1. molecular O2 interstitial defect in a-InGaZnO4 cooled at a rate of 3 K ps⁻¹, adjacent to a void, where the charge 0 state is a triplet O2 molecule with no metal bound to either O: HSE06 (relaxed in HSE06) (remark: a learned potential made the glass; not checked against measurements, and a related check on crystals missed; one site in one model) transition level below conduction band (0/-2) 0.51 eV, transition level below conduction band (0/-1) 0.63 eV, transition level below conduction band (-1/-2) 0.38 eV
2. amorphous mixed oxide of indium, gallium and zinc in the atomic proportions 4:1:1, O atom (bonded to 2 In, 1 Ga and 1 Zn; 2.78 Å from the defect) at an O vacancy holding two H (charge 0; as two H on metals; the missing O was bonded to 3 In and 1 Ga; nearest metals In at 2.2 Å, In at 2.2 Å, In at 2.2 Å, Ga at 2.3 Å and In at 3.1 Å): r2SCAN meta-GGA (remark: such values missed their lab check; a learned potential made the glass) quadrupole coupling C_Q of ¹⁷O -2.94 MHz, field-gradient asymmetry η 0.44
3. the reaction Sc(N(CH3)2)3(g) + 3 Al(CH3)3(g) → Al3Sc(s) + 3 CH3NCH2(g) + 3 C2H6(g) + 3 CH4(g): RPBE//rev-vdW-DF2 (remark: this method missed its lab check, putting depositions too far uphill) electronic reaction energy -1.57 eV, reaction free energy with each gas at 1 bar (200 °C) -3.73 eV, reaction free energy with each gas at 1 bar (300 °C) -4.18 eV, reaction free energy with each gas at 1 bar (400 °C) -4.61 eV
4. rupture of the Si–N linkage upon OH⁻ attack on Si(OH)3–NH2 (a molecular model of silicon nitride) in aqueous media, 4 additional explicit water molecules, 1 M etchant, associative mechanism: B3LYP-D4/C-PCM (remark: this method missed its lab check; ωB97M-V's Si-N barriers are far below those from measured etch rates) Gibbs energy rise at 25 °C (between the two points that set ωB97M-V's barrier) 61.4 kJ/mol